We ran r2SCAN meta-GGA on ScPd2Au8 (C2/m) and found that its mean Bader charge on scandium atoms is 1.75 e, its mean Bader charge on palladium atoms is 0.05 e and its mean Bader charge on gold atoms is -0.23 e.
We ran r2SCAN meta-GGA on LiTlTiO3 (Cmcm) and found that its principal component of the electric field gradient at the lithium site is 0.052 ×10²¹ V/m², its Li quadrupolar asymmetry parameter η_Q is 0.36, its abs(C_Q) for Li is 0.050 MHz, its Li NQR frequency ν_NQR (highest line) is 0.026 MHz, its principal component of the electric field gradient at the thallium site is 13.4 ×10²¹ V/m² and its Tl quadrupolar asymmetry parameter η_Q is 0.03.